* body-centered cubic Mo(111) on a rhombohedral ZnGeO₃(0001) substrate: r2SCAN+rVV10 (remark: this method failed a lab check: work of separation) work of separation (WoS) 2.00 J m-2
* rhombohedral perovskite LaCuO₃(11-20) on a B1 NdTe(100) substrate: r2SCAN+rVV10 work of separation (WoS) 3.62 J m-2, minimum interfacial distance 2.18 Å, contact potential difference 3.06 eV
* cubic Ar(100) on a monoclinic Zn₂V₂O₇(110) substrate: r2SCAN+rVV10 work of separation (WoS) 0.169 J m-2, minimum interfacial distance 3.29 Å, interfacial dipole energy -0.279 eV
* antifluorite K₂S(110) on a rhombohedral KPrS₂(10-14) substrate: r2SCAN+rVV10 work of separation (WoS) 0.473 J m-2, minimum interfacial distance 2.91 Å, interfacial dipole energy -0.870 eV
* cubic Pd₁₃Te₃(110) on an orthorhombic TiSi(110) substrate: r2SCAN+rVV10 work of separation (WoS) 3.49 J m-2, minimum interfacial distance 2.30 Å, contact potential difference 0.900 eV
* P63/mmc NiSb(0001) on P63mc CdBr2(0001) [4H polytype]: r2SCAN+rVV10 (remark: this method failed a lab check: work of separation) work of separation (WoS) 0.917 J m-2
* face-centered cubic Pt(110) on a monoclinic PrCuS₂(001) substrate, lattice match 2: r2SCAN+rVV10 (remark: this method failed a lab check: work of separation) work of separation (WoS) 2.29 J m-2
* rhombohedral Ti₂O₃(11-20) on a B1 MgO(100) substrate: r2SCAN+rVV10 (remark: this method failed a lab check: work of separation) work of separation (WoS) 1.07 J m-2
* face-centered cubic Pd(111) on a bct In(110) substrate: r2SCAN+rVV10 work of separation (WoS) 3.15 J m-2, minimum interfacial distance 2.58 Å, contact potential difference 1.18 eV
* monoclinic TiO(001) on a hexagonal AlN(10-10) substrate: r2SCAN+rVV10 (remark: this method failed a lab check: work of separation) work of separation (WoS) 2.14 J m-2
* orthorhombic FeAl₆(001) on a hexagonal AlN(10-10) substrate: r2SCAN+rVV10 (remark: this method failed a lab check: work of separation) work of separation (WoS) 1.97 J m-2
* cubic perovskite KTaO₃(100) on a cubic SrTiO₃(100) substrate: r2SCAN+rVV10 work of separation (WoS) 1.16 J m-2, minimum interfacial distance 2.03 Å, interfacial dipole energy -2.65 eV
* Fm-3m Co2FeSi(110) on Fm-3m HgF2(110): r2SCAN+rVV10 (remark: this method failed a lab check: work of separation) work of separation (WoS) 2.25 J m-2
* NaCl-type KI(100) on an orthorhombic GeSe(001) substrate: r2SCAN+rVV10 work of separation (WoS) 0.169 J m-2, minimum interfacial distance 3.40 Å, interfacial dipole energy -0.362 eV
* orthorhombic Hf₃AlN(001) on a monoclinic B₄C(010) substrate: r2SCAN+rVV10 (remark: this method failed a lab check: work of separation) work of separation (WoS) 4.11 J m-2
* F-43m GaSb(110) on P-62m SrAs(10-10): r2SCAN+rVV10 work of separation (WoS) 0.985 J m-2, minimum interfacial distance 2.61 Å, interfacial dipole energy 1.83 eV
* P63/mmc TaS2(0001) on P-3m1 MgI2(0001): r2SCAN+rVV10 (remark: this method failed a lab check: work of separation) work of separation (WoS) 0.247 J m-2
* B1 CdO(100) on a monoclinic ScNbO₄(11-1) substrate: r2SCAN+rVV10 work of separation (WoS) 1.33 J m-2, minimum interfacial distance 2.10 Å, interfacial dipole energy -2.14 eV
* anti-K2NiF4-type Ca₄Bi₂O(001) on a tetragonal Ca₄Sb₂O(001) substrate: r2SCAN+rVV10 work of separation (WoS) 1.10 J m-2, minimum interfacial distance 3.19 Å, interfacial dipole energy 0.0930 eV
* orthorhombic YSi(010) on a hexagonal MoSe₂(0001) substrate: r2SCAN+rVV10 (remark: this method failed a lab check: work of separation) work of separation (WoS) 1.10 J m-2
* Fm-3m YH2(110) on F-43m BeSe(110): r2SCAN+rVV10 (remark: this method failed a lab check: work of separation) work of separation (WoS) 1.25 J m-2
* Pm-3m LaZn(100) on Pnma SrSnO3(101), fit 2: r2SCAN+rVV10 (remark: this method failed a lab check: work of separation) work of separation (WoS) 2.34 J m-2
* hexagonal WN(10-10) on a cubic BaS(100) substrate: r2SCAN+rVV10 (remark: this method failed a lab check: work of separation) work of separation (WoS) 0.806 J m-2
* hexagonal Dy(0001) on a zircon-type YVO₄(100) substrate: r2SCAN+rVV10 (remark: this method failed a lab check: work of separation) work of separation (WoS) 2.37 J m-2